With r2SCAN, we obtain for La<sub>2</sub>TaNbO<sub>8</sub> (Cm, #8) ((1+1) SL) (remark: doubtful) a hole eff. mass (directional harmonic avg.) of 2.615 mₑ.
Calculations on cubic monocalcium silicate perovskite with HSE06 yield a hole eff. mass (directional harmonic avg.) of 0.858 mₑ.
Calculations on Ba<sub>2</sub>AlGaSn<sub>2</sub>H<sub>2</sub> (P3m1, #156) ((1+1) SL) with r2SCAN+D3(BJ) yield a hole eff. mass (directional harmonic avg.) of 0.125 mₑ.
Calculations on YAgTe2 (P-3m1) with optB88-vdW yield a hole eff. mass (directional harmonic avg.) of 0.235 mₑ.
With HSE06, we obtain for KSbSTe (P2<sub>1</sub>/m, #11) (remark: doubtful) a hole eff. mass (directional harmonic avg.) of 0.739 mₑ.
With rev-vdW-DF2, we obtain for Al<sub>2</sub>SeSBrCl (Pm, #6) ((1+1) SL) (remark: doubtful: two programs disagree under rev-vdW-DF2) a hole eff. mass (directional harmonic avg.) of 1.099 mₑ.
Calculations on Sc<sub>2</sub>SeSF<sub>2</sub> (P2<sub>1</sub>/m, #11) ((2+2) SL) with HISS+SOC yield a hole eff. mass (directional harmonic avg.) of 0.460 mₑ.
Calculations on monoclinic Hg₂MgSSe₄TeZn₃ (Cm, #8) (2 + 2 superlattice) with r2SCAN yield a hole eff. mass (directional harmonic avg.) of 0.286 mₑ.
Calculations on SrAsH (R3m) with BLYP yield a hole eff. mass (directional harmonic avg.) of 0.272 mₑ.
With BEEF-vdW, we obtain for LiNbRuPb (F-43m, #216) a hole eff. mass (directional harmonic avg.) of 0.629 mₑ.
Calculations on AlGaS<sub>2</sub>Te (Pmm2, #25) ((2+2) SL) with TASK yield a hole eff. mass (directional harmonic avg.) of 2.196 mₑ and a median optical excitation energy of 7.149 eV.
With LAK, we obtain for CsSnI<sub>3</sub> (cesium tin triiodide) (R3m, #160) (remark: doubtful: the k-mesh, or the interpolation on it, may be too coarse) a hole eff. mass (directional harmonic avg.) of 0.059 mₑ.
Calculations on orthorhombic Ir₂TaScSb₂ (Pmn2₁, #31) with HLE17 (remark: doubtful: the result may have an error that comes from the set-up or the analysis) yield a hole eff. mass (directional harmonic avg.) of 0.516 mₑ.
Calculations on 3C-carborundum (F-43m, #216) with TASK yield a hole eff. mass (directional harmonic avg.) of 0.455 mₑ. In experiments on it, the hole mass is 0.45 m_e (3C).
With r2SCAN-L, we obtain for NaYbSe<sub>2</sub> (P6<sub>3</sub>/mmc, #194) a hole eff. mass (directional harmonic avg.) of 0.491 mₑ.
With r2SCAN, we obtain for Li2TaNbFe2Sn2 (Pmn21) (2 + 2 superlattice) (remark: doubtful) a hole eff. mass (directional harmonic avg.) of 0.856 mₑ.